Calculated properties

compound, symmetry, functional, G-modulus [GPa], Young's modulus [GPa], Poisson's ratio, mass density [g/cm^3], bulk modulus [GPa], universal anisotropy factor AU
Pd3La2P4, P-4m2, DFT-r2SCAN, 57.3, 148, 0.29, 7.01, 117, 0.13
V4Pd3CaO12, R-3, r2SCAN+U, 104, 270, 0.30, 6.15, 225, 0.11